First-principles data

## copper(I) iodide (CuI), 2D sheet
rSCAN results
electron effective mass: 0.35 m₀

## spinel Lu₂CdSe₄
GGA-PBEsol results
electron effective mass: 0.14 m₀

## K₂SbNbO₆ in Pmm2, no. 25
r2SCAN meta-GGA results
electron effective mass: 0.27 m₀

## ordered CsSn₀.₅Ge₀.₅Cl₃ in Pm, no. 6
GGA-PBEsol results
electron effective mass: 1.54 m₀

## magnesium telluride (MgTe) in F4̄3m, no. 216
GGA-PBEsol results
electron effective mass: 0.17 m₀

## LiMn₂N₂F₂ in Cm, no. 8, (001)-plane biaxial strain: +1%, cell clamped out of plane
PBE+U results
remark: not the ground state; doubtful
electron effective mass: 0.92 m₀

## ordered ScIn₀.₅Ga₀.₅O₃ in R3, no. 146, -2.25% (101̄0) biaxial strain
GGA-PBE results
electron effective mass: 0.44 m₀

## SnGeSi2O8 in Cmmm
GGA-PBE results
electron effective mass: 0.28 m₀

## alumina (Al₂O₃) in R3m, no. 160, -1.2% uniaxial deformation along [0001]
GLLB-SC results
electron effective mass: 0.42 m₀

## ordered Ga₁.₅Al₀.₅O₃ in Cm, no. 8, (100)-plane biaxial strain: +1%, cell clamped out of plane
PBE+SOC results
electron effective mass: 0.25 m₀

## Na2TaNbO6 in R3, -1.5% biaxial strain in the (0001) plane
AM05 results
remark: doubtful: the k-points may have missed a band edge, or a crossing of bands
electron effective mass: 2.55 m₀

## Ca2WMoO8 in C2, +1% biaxial strain in the (010) plane
GGA-PBE results
remark: doubtful
electron effective mass: 4.69 m₀

## NbMo₂ReS₈, 2D sheet, in-plane ε_xx = ε_yy = +1%
GGA-PBE results
remark: doubtful
electron effective mass: 1.30 m₀

## ordered YTa₀.₅Nb₀.₅O₄ in C2, no. 5
PBE+rVV10L results
electron effective mass: 3.25 m₀

## ordered Mg₀.₅Zn₀.₅SnO₃ in R3, no. 146, (0001)-plane biaxial strain: +3.6%, cell clamped out of plane
GGA-PBEsol results
electron effective mass: 0.20 m₀

## CdSiCS in P3m1, no. 156
PBE+D3(BJ) results
electron effective mass: 0.31 m₀